Calculated properties

The (10-10) surface of Zr5CSb3 (space group P63/mcm) was studied in r2SCAN, where its surface energy equals 1.16 J/m2.
Te$_2$S (space group P3m1) was studied in r2SCAN+rVV10, where its volume equals 28.6 Å³/atom.
Ti$_3$Mo (space group Fm-3m) was studied in r2SCAN, where its magnetic moment equals 0.67 μB/atom.
Within r2SCAN+U, Al$_2$VO$_4$ (space group Pmmn) is found to have a formation energy of -3.01 eV/atom.